Simulation summary

## monoclinic HfO2 [P21/c], interstitial Hf, net spin 0 μB at charge +2 and 1 μB at charge +1
r²SCAN results
remark: a lower electronic state was found; the host also self-traps holes; such barriers missed their lab check, and real ones can be far lower
Marcus barrier for hole capture in charge state +1: 2.39 eV